Computed values

compound, symmetry, method, shear modulus [GPa], elastic modulus (E) [GPa]
AlCo₃Si₅, Imm2, DFT (r2SCAN), 61, 165
Fe₂Ge₂La, I4/mmm, DFT (r2SCAN), 46, 120
Al₄F₃₀In₄MgNi, P-1, r²SCAN+rVV10, 40, 91
Ag₂F₂SSeSr₂, P4mm, r²SCAN+rVV10, 32, 83
BaNaO₆SbZr, P4₂/mmc, DFT (r2SCAN), 102, 255
AgCsHg₂Si₂Te₆, P-1, r²SCAN+rVV10, 8, 20
CuMo₂N₄V, P-6m2, DFT (r2SCAN), 133, 347
Hf₆KN₈, P2/m, DFT (r2SCAN), 58, 149
InNi₃Sb₂Zr₃, Imm2, DFT (r2SCAN), 75, 189
GaPtSi, R-3m, DFT (r2SCAN), 23, 65
Al₂MgO₆Si, R3, r²SCAN+rVV10, 154, 381
Mo4O7, P-1, DFT (r2SCAN), 135, 342
MnO₄Pb₂, P4₂/mbc, r²SCAN+U, 17, 47
Er₄OsRu, C2/c, DFT (r2SCAN), 29, 76
La3RuPt2In3, P-62m, DFT (r2SCAN), 25, 69
Sc2Hf5TiN8, P4/mmm, DFT (LDA), 190, 466